We ran r²SCAN with half a core hole on an O atom (of a hydroxyl; neighbours Ga at 1.84 Å (which has 4 O), Zn at 1.89 Å (4 O); H at 0.987 Å; 0.99 Å from the defect) at interstitial H (charge +1; as a hydroxyl; nearest metals Zn at 2.4 Å, Ga at 2.5 Å, Ga at 2.8 Å, Ga at 2.8 Å and Ga at 2.9 Å) in Ga-Zn-O in the amorphous phase (Ga:Zn at. ratio 2:1) (remark: such values missed their lab check; a learned potential made the glass; includes a lasting rearrangement of the glass) and found that its change in oxygen K-edge X-ray absorption onset energy from that of the same atom without the defect is 1.62 eV and its change in oxygen K-edge X-ray absorption centroid energy from that of the same atom without the defect is 1.46 eV. We ran r²SCAN+rVV10 on the reaction Si-O + H2S → Si-SH + H-O of one molecule with one Si-O bond in Si2N2O glass (site selected as typical, Si–O distance 1.64 Å, first shell of 1 O and 3 N for the attacked Si and 2 Si for the leaving O, Si–O–Si = 114°) (remark: a learned potential made the glass; the highest of 2 saddles; the attacked bond doesn't fully break) and found that its ZPE correction to the barrier measured from the separated reactants (free gas and empty glass) is 0.07 eV. We ran LAK on r²SCAN geometries on a Zn atom (bonded to 4 O; 3.10 Å from the defect) at two interstitial H from a split H2 (charge 0; as one H on metal and a hydroxyl; the metals nearest to either H are Zn at 1.7 Å, In at 2.1 Å, In at 2.6 Å, In at 2.8 Å and In at 2.9 Å) in In-Zn-O in the amorphous phase (In:Zn at. ratio 2:1) (remark: such values missed their lab check; a learned potential made the glass; the sign means little, as η is near 1) and found that its C_Q(⁶⁷Zn) is -16.8 MHz. We ran DD-RSH-CAM on Ca on Ti's site in tetragonal PbTiO3 in P4mm and found that its minimum Ca–O interatomic distance in charge state 0 is 2.22 Å, its off-centre displacement of the Ca atom at charge 0 is 0.08 Å, its minimum Ca–O interatomic distance in charge state -2 is 2.18 Å and its off-centre displacement of the Ca atom at charge -2 is 0.15 Å.